First-principles data

When Ba2Pt4In3Sb (P-4m2) is calculated with r²SCAN, the interband ε2 (3 eV) is 6.5 and the interband ε2 (5 eV) is 6.6.
When Bi(N3)3 (bismuth(III) azide) (P-1) is calculated with r²SCAN+rVV10, the mean Bader charge (Bi) is 1.92 e and the mean Bader charge (N) is -0.21 e.